GGA-PBEsol predicts that TlGaPAs [Pmm2] has a volume of 24.7 Å³ per atom.